Calculated properties

Q: What does DFT (r2SCAN) give for Pb7Sn3 (C2/m)?
A: The min. optical phonon freq. at Γ (imag. as negative) is 19.67 cm⁻¹.

Task: estimate the SevenNet-l3i5 (machine-learned potential) result for Ti2CuAg3 (P-6m2) (+0.75% biaxial strain in the (11-20) plane) (remark: without LO-TO splitting).
Answer: highest phonon wavenumber at q = 0 (without LO–TO splitting) 205 cm⁻¹